Within r2SCAN+rVV10, Fd-3m LaRh2(111) on P2/c InTaO4(010) (remark: this method failed a lab check: work of separation) is found to have a work of interfacial separation of 2.25 J m-2. Within r2SCAN+rVV10, the CuAu(101)–N-terminated TaN(10−12) (tungsten carbide type) interface is found to have a work of separation (WoS) of 1.55 J m-2, a metal–substrate work of adhesion W$_a$ (not exceeding 2σ_metal) of 1.55 J m-2, a wetting angle θ of 84.3 deg and an equilibrium interface separation d$_{eq}$ of 1.87 angstrom. Cr$_3$Si(100) with an Y$_2$BiO$_2$(001) overlayer was studied in r2SCAN+rVV10, where its work of interfacial separation equals 2.52 J m-2, its minimum interfacial distance equals 2.65 angstrom and its contact potential equals 0.864 eV. Within r2SCAN+rVV10, BaH$_2$(100) with a Pd$_3$Sn(100) overlayer (remark: this method failed a lab check: work of separation) is found to have a work of interfacial separation of 2.09 J m-2. Within r2SCAN+rVV10, GaAs(111)A with a TlBiS$_2$(0001) overlayer, lattice match 2 is found to have a work of interfacial separation of 0.337 J m-2, a minimum interfacial distance of 2.77 angstrom and a dipole-induced potential shift at the interface of -0.306 eV. Within r2SCAN+rVV10, YbHg(100) with a CuS$_2$(100) overlayer is found to have a work of interfacial separation of 4.39 J m-2, a minimum interfacial distance of 2.60 angstrom and a contact potential of 2.03 eV. Within r2SCAN+rVV10, R-3 Ba2BiSbO6(0001) on P63/mmc MoTe2(0001) is found to have a work of interfacial separation of 0.286 J m-2, a minimum interfacial distance of 3.49 angstrom and a dipole-induced potential shift at the interface of -0.334 eV. Within r2SCAN+rVV10, the Sb(0001)–δ-MoN-type MoN(0001) interface is found to have a work of separation (WoS) of 0.820 J m-2, a metal–substrate work of adhesion W$_a$ (not exceeding 2σ_metal) of 0.601 J m-2, a wetting angle θ of 0 deg and an equilibrium interface separation d$_{eq}$ of 1.60 angstrom. Pa-3 SrN2O6(111) on P63/mmc MoS2(0001) was studied in r2SCAN+rVV10, where its work of interfacial separation equals 0.199 J m-2, its minimum interfacial distance equals 3.07 angstrom and its dipole-induced potential shift at the interface equals 0.000137 eV. Within r2SCAN+rVV10, Ge(110) with a rhombohedral BaTiO$_3$(11-20) overlayer is found to have a work of interfacial separation of 1.17 J m-2, a minimum interfacial distance of 1.90 angstrom and a dipole-induced potential shift at the interface of -1.41 eV. Within r2SCAN+rVV10, SnSe$_2$(0001) with a KErS$_2$(0001) overlayer is found to have a work of interfacial separation of 0.486 J m-2, a minimum interfacial distance of 3.44 angstrom and a dipole-induced potential shift at the interface of -3.88 eV. SrAu$_2$O$_4$(110) with a TiGe$_2$(010) overlayer was studied in r2SCAN+rVV10 (remark: this method failed a lab check: work of separation), where its work of interfacial separation equals 3.59 J m-2. Within r2SCAN+rVV10, Pnnm CaBr2(100) on F-43m InP(110), fit 3 is found to have a work of interfacial separation of 0.461 J m-2, a minimum interfacial distance of 2.65 angstrom and a dipole-induced potential shift at the interface of 0.930 eV. P63/mmc Tm(0001) on R-3m AgScO2(01-12) was studied in r2SCAN+rVV10 (remark: this method failed a lab check: work of separation), where its work of interfacial separation equals 3.80 J m-2. Bi$_2$Al$_4$O$_9$(010) with a ZrGe(110) overlayer was studied in r2SCAN+rVV10 (remark: this method failed a lab check: work of separation), where its work of interfacial separation equals 1.19 J m-2. YAlO$_3$(001) with an Y$_3$GaO$_6$(110) overlayer was studied in r2SCAN+rVV10, where its work of interfacial separation equals 2.49 J m-2, its minimum interfacial distance equals 1.95 angstrom and its dipole-induced potential shift at the interface equals -1.39 eV.